Computed values

compound; case; functional; remark; result
AlMe3 adsorbed on bare amorphous Al2O3; coverage 0.90 per nm², intact; ωB97M-V//r²SCAN+rVV10; "not checked against measurements; one small patch, and a learned potential made the glass; counts from the monomer, though the vapour can be largely dimers; at best metastable, as a reacted form is lower in r2SCAN+rVV10"; E_slab+ads − E_slab − E_ads,free -2.54 eV
H2O adsorbed on the clean Ir(111) surface; coverage 0.98 per nm², intact; r²SCAN+rVV10; this method missed its lab check; E_slab+ads − E_slab − E_ads,free -0.65 eV
MoO2Cl2 adsorbed on fluorinated bixbyite Y2O3(111), with 3.1 bridging F per nm²; coverage 0.52 per nm², intact; RPBE-D3//r²SCAN+rVV10; "not checked against measurements; at best metastable, as a reacted form is lower in r2SCAN+rVV10"; E_slab+ads − E_slab − E_ads,free -1.82 eV
NH3 on the hydroxylated (-111) facet of monoclinic-phase HfO2 bearing both terminal (2.3 nm⁻²) and bridging (2.3 nm⁻²) OH; coverage 0.76 per nm², intact; ωB97M-V//r²SCAN+rVV10; not checked against measurements; E_slab+ads − E_slab − E_ads,free -1.49 eV
NbCl5 adsorbed on Si(100)-(2×1), with one H on each dimer atom; coverage 0.85 per nm², intact; rev-vdW-DF2//r²SCAN+rVV10; not checked against measurements; E_slab+ads − E_slab − E_ads,free -0.70 eV
bis(N,N'-diisopropylacetamidinato)nickel adsorbed on α-cristobalite SiO2(101) with 4.9 single silanols per nm²; coverage 0.61 per nm², intact; ωB97M-V//r²SCAN+rVV10; the same calculation in r2SCAN+rVV10 missed its lab check; E_slab+ads − E_slab − E_ads,free -1.35 eV
SiF3I on (010)-oriented NiSi with a mixed Ni/Si terminating layer (crystal axes chosen so that b < a < c); -; r²SCAN+rVV10//rev-vdW-DF2; the same calculation in rev-vdW-DF2 missed its lab check; "chemisorption or physisorption energy (negative if bound) -0.47 eV; formation energy referenced to gas-phase HF, SiH4, HI and H2 -5.20 eV"
SiMe3(NMe2) adsorbed on 4H-SiC(0001), with one OH on each top Si atom; coverage 1.02 per nm², intact; ωB97M-V//r²SCAN+rVV10; "not checked against measurements; an idealized termination"; E_slab+ads − E_slab − E_ads,free -0.69 eV